compound, space group, system, method, ¹³C Fermi contact term a [MHz], "dipolar part of the ¹³C hyperfine interaction, (A∥ − A_iso)/2 [MHz]", integrated spin magnetization in the atom's Voronoi volume [electrons], s-projected spin magnetization within the atom's PAW sphere [electrons], p-orbital spin population in the atom's PAW sphere [electrons]
4H-silicon carbide, No. 186, "complex formed by O replacing C and a C vacancy defect, 4H polytype, charge +1, spin 1/2, on the hexagonal site of C and the quasi-cubic site of C, about Cs symmetry, nucleus: C with 4 Si at 1.87 to 2.03 Å, 3.42 Å from the atom with the most spin, mean of 2 alike", HSE06, 35.2, 5.08, 0.052, 0.005, 0.029